Simulation summary

When monoclinic Tl$_{2}$TcCl$_{4}$F$_{2}$ in C2/m, #12 is calculated with HSE06, the calculated E$_{gap}$ is 2.75 eV.
When SrCaNi2 in Amm2 is calculated with r2SCAN, the V/N is 23.9 Å^3/atom.
When monoclinic BaPd$_{3}$Si$_{2}$ in C2/m, #12 is calculated with r2SCAN, the modulus of rigidity (G) is 32.9 GPa, the modulus of elasticity is 88.6 GPa, the Poisson's ratio is 0.35, the crystal density is 7.44 g/cc, the bulk modulus B is 97.0 GPa and the universal anisotropy index A^U is 1.6.
We ran r2SCAN on filled skutterudite BaRu$_{4}$Sb$_{12}$ and found that its modulus of rigidity (G) is 57.0 GPa, its modulus of elasticity is 144 GPa, its Poisson's ratio is 0.26, its crystal density is 8.07 g/cc, its bulk modulus B is 99.9 GPa and its universal anisotropy index A^U is 0.25.
We ran r2SCAN on BaPdGeSi2 in I4mm and found that its modulus of rigidity (G) is 43.8 GPa, its modulus of elasticity is 110 GPa, its Poisson's ratio is 0.26, its crystal density is 5.99 g/cc, its bulk modulus B is 75.7 GPa and its universal anisotropy index A^U is 0.13.
When monoclinic CsNaRuBr$_{6}$ in C2, #5 is calculated with r2SCAN+rVV10 shifted to the HSE06 gap, the calculated excess of the optical onset over the energy gap is 0.03 eV, the E$_{onset}$ (direct absorption, α = 10/μm) is 2.54 eV, the direct absorption coefficient at 589 nm is 0.00 per μm and the ideal solar cell efficiency for a 0.5 μm thick absorber with direct absorption only is 15.7 %.
When tetragonal CsCdP in P4/nmm, #129 is calculated with r2SCAN+rVV10, the conduction-band effective mass parallel to the ab plane is 0.21 m_e and the conduction-band effective mass along c is 1.2 m_e.
We ran r2SCAN on Ag3PS3 in R3c and found that its V/N is 21.2 Å^3/atom.
We ran HSE06 on Ba2CrNpS6 in C2/m and found that its calculated smallest direct gap is 0.86 eV.
When KSi2O3N in P6322 is calculated with r2SCAN, the average electron effective mass is 0.48 m_e.
When CsPa2Cl8 in P-1 is calculated with r2SCAN+rVV10, the 5p orbital population per Cs atom (occupied states) is 6.0, the mean energy of the filled cesium 5p states measured from the valence band edge is -9.58 eV, the 6d orbital population per Pa atom (occupied states) is 1.6, the 5f orbital population per Pa atom (occupied states) is 2.0, the mean energy of the filled protactinium 5f states measured from the valence band edge is -1.23 eV and the 3p orbital population per Cl atom (occupied states) is 5.3.
We ran r2SCAN on cubic LiPtBe$_{4}$ in F$\bar{4}$3m, #216 and found that its Fermi-level DOS including spin-orbit effects is 0.30 per eV per atom and its spin-orbit-corrected cohesive energy E$_{coh}$ is 4.10 eV/atom.
When hexagonal Hf$_{3}$Nb$_{2}$Ge$_{3}$ in P6$_{3}$/mcm, #193 is calculated with r2SCAN, the nearest-neighbour bond length d(Hf–Ge) is 2.70 Å and the nearest-neighbour Nb–Nb distance is 2.70 Å.
When La2AgIn7 in P4mm is calculated with r2SCAN, the density of states at the Fermi energy is 0.28 per eV per atom.
When monoclinic Ag(HF$_{2}$)$_{2}$F$_{2}$ in C2/m, #12 is calculated with r2SCAN+rVV10 shifted to the HSE06 gap, the RI (long-wavelength limit) is 1.84, the optical dielectric constant is 3.38, the refractive index n (λ = 589 nm) is 1.96, the birefringence in the long-wavelength limit is 0.230, the double refraction for 589 nm light is 0.224 and the E$_{onset}$ (direct absorption, α = 1/μm) is 2.70 eV.
We ran r2SCAN on α-VIr and found that its bandgap calculated with spin–orbit coupling (SOC) is 0.00 eV.
When tetragonal Rb$_{2}$HgF$_{4}$ in I4/mmm, #139 is calculated with r2SCAN, the average electron effective mass is 0.64 m_e.
We ran r2SCAN on rhombohedral Sr$_{2}$Mg$_{16}$In in R3m, #160 and found that its maximum ρλ over the transport axes is 26.0 ×10⁻¹⁶ Ω m².
When orthorhombic Zr$_{3}$PdPt$_{2}$ZnAl$_{2}$ in Amm2, #38 is calculated with r2SCAN, the interband contribution to ε$_{2}$ at 3 eV is 13 and the interband contribution to ε$_{2}$ at 5 eV is 12.
We ran r2SCAN+U on triclinic LiNpO$_{2}$(AsO$_{4}$) in P$\bar{1}$, #2 and found that its VBM offset between the two spin channels is 0.23 eV and its energy of the other spin channel's band edge above the conduction band minimum is 0.40 eV.
When tetragonal Sr$_{2}$Pt$_{4}$AuSb$_{3}$ in P$\bar{4}$m2, #115 is calculated with r2SCAN, the formation energy from the elements is -0.80 eV/atom.
We ran r2SCAN on monoclinic K$_{2}$Li$_{2}$ThS$_{4}$ in C2/m, #12 and found that its 3p orbital population per K atom (occupied states) is 6.0, its mean energy of the filled potassium 3p states measured from the valence band edge is -12.89 eV, its 6d orbital population per Th atom (occupied states) is 2.3, its 5f orbital population per Th atom (occupied states) is 0.7, its mean energy of the filled thorium 5f states measured from the valence band edge is -0.74 eV and its 3p orbital population per S atom (occupied states) is 5.0.
We ran r2SCAN+U on triclinic Co$_{2}$As$_{2}$O$_{7}$ in P$\bar{1}$, #2 and found that its total magnetic moment per atom is 0.00 μ_B/atom.
When hexagonal La$_{5}$Ru$_{19}$P$_{12}$ in P$\bar{6}$2m, #189 is calculated with r2SCAN, the formation energy from the elements is -0.89 eV/atom.
We ran r2SCAN on trigonal V$_{2}$Fe in P$\bar{3}$m1, #164 and found that its saturation magnetic polarisation J$_{s}$ is 0.18 T and its spin polarization at E$_{F}$ is 36 %.
When rhombohedral Ra$_{3}$Mn$_{2}$O$_{8}$ in R$\bar{3}$m, #166 is calculated with r2SCAN+U, the 3d orbital population per Mn atom (occupied states) is 4.8, the mean energy of the filled manganese 3d states measured from the valence band edge is -4.24 eV, the 2p orbital population per O atom (occupied states) is 5.0 and the mean energy of the filled oxygen 2p states measured from the valence band edge is -2.83 eV.
When rhombohedral Au$_{4}$GeP$_{10}$ in R3m, #160 is calculated with r2SCAN, the average Bader volume per Au atom is 22.4 Å3, the average Bader volume per Ge atom is 16.9 Å3 and the average Bader volume per P atom is 17.9 Å3.
We ran r2SCAN+rVV10 shifted to the HSE06 gap on triclinic C$_{13}$H$_{11}$N$_{3}$O$_{2}$ in P$\bar{1}$, #2 and found that its RI (long-wavelength limit) is 1.88, its optical dielectric constant is 3.54, its refractive index n (λ = 589 nm) is 2.00, its birefringence in the long-wavelength limit is 0.604, its double refraction for 589 nm light is 0.773 and its Abbe number V$_{d}$ is 7.9.
When monoclinic Sr$_{4}$AuSn in C2/c, #15 is calculated with r2SCAN, the V/N is 39.5 Å^3/atom.
We ran r2SCAN on monoclinic BaBiAlO$_{4}$ in P2$_{1}$/m, #11 and found that its formation energy from the elements is -2.49 eV/atom.
When orthorhombic Mn$_{3}$CAs in Cmcm, #63 is calculated with r2SCAN, the maximum ρλ over the transport axes is 36.7 ×10⁻¹⁶ Ω m².
We ran r2SCAN+rVV10 on tetragonal Sr$_{8}$AsP$_{5}$ in I$\bar{4}$, #82 and found that its interband contribution to ε$_{2}$ at 0.5 eV is 23, its interband contribution to ε$_{2}$ at 0.75 eV is 9.8, its interband contribution to ε$_{2}$ at 1 eV is 7.3, its interband contribution to ε$_{2}$ at 1.25 eV is 2.9, its interband contribution to ε$_{2}$ at 1.5 eV is 0.72 and its interband contribution to ε$_{2}$ at 2 eV is 0.22.